Computed values

r2SCAN on HSE06 geometries predicts that Tc on C's site in C (Fd-3m) (charge +1, spin 1, about Td symmetry, nucleus: C with 4 C at 1.51 to 1.56 Å, 2.58 Å from the atom with the most spin, mean of 12 alike) (remark: in a test radical the isotropic part was over 25% off the all-electron value) has a carbon-13 contact hyperfine coupling of 18.5 MHz and an anisotropic ¹³C HFC A_aniso (A∥ = A_iso + 2A_aniso) of 2.13 MHz.

r2SCAN on HSE06 geometries gives vanadium (V, which isn't a vacancy) on Si's site in 4H-SiC (P63mc) (4H polytype, charge 0, spin 1/2, on the quasi-cubic site of Si, about Cs symmetry, nucleus: C with 3 Si at 1.86 to 1.89 Å and 1 V at 1.95 Å, 1.95 Å from the atom with the most spin, mean of 3 alike) (remark: in a test radical the isotropic part was over 25% off the all-electron value) a carbon-13 contact hyperfine coupling of -15.7 MHz and an anisotropic ¹³C HFC A_aniso (A∥ = A_iso + 2A_aniso) of 0.85 MHz.